Computed values

| crystal | space group | functional | remark | result |
|---|---|---|---|---|
| B7P2Bi3Sb2 | R3m | PBEsol | - | polycrystalline shear modulus in the Voigt-Reuss-Hill approximation 78.03 GPa; Young's modulus E in the Hill approximation 187.2 GPa; stiffness matrix element C11 208.6 GPa; stiffness matrix element C12 56.75 GPa; stiffness matrix element C13 37.62 GPa; stiffness matrix element C33 253.4 GPa |
| AgIrSc2 | P4/mmm | PBEsol | - | θD from the mean sound velocity 261.1 K |
| WTiS2Te2 | P-6m2 | r2SCAN | doubtful: the cells may be in different spin or electronic states, so their differences needn't come from the stated change | magnetization M 0.02 μ_B/atom |
| Pb3V2NbMg6 | C2/m | HSE06 | - | formation enthalpy -0.03 eV per atom |